First-principles data

bare Mo(110) versus amorphous SiO2 with 4.1 OH per nm², initial uptake of RuO4 with no inhibitor, precursor at 10 Pa
functional: transition-state theory on r2SCAN+rVV10 (no better than guessing on published processes)
remark: this method missed its lab check on sticking probabilities; first steps on ideal surfaces, not a film's selectivity; one patch of a glass that a learned potential made; the limits are for a further step that takes 1 s or no time; the slab has a lower form; this approach missed its lab check on selectivity; uptake on Mo(110) may be too high
lower limit of log10 of the uptake rate on Mo(110) over that on SiO2 (150 °C): 11.3
lower limit of log10 of the uptake rate on Mo(110) over that on SiO2 (250 °C): 10.0
lower limit of log10 of the uptake rate on Mo(110) over that on SiO2 (350 °C): 9.1
upper limit of log10 of the uptake rate on Mo(110) over that on SiO2 (150 °C): 23.4
upper limit of log10 of the uptake rate on Mo(110) over that on SiO2 (250 °C): 22.0
upper limit of log10 of the uptake rate on Mo(110) over that on SiO2 (350 °C): 21.1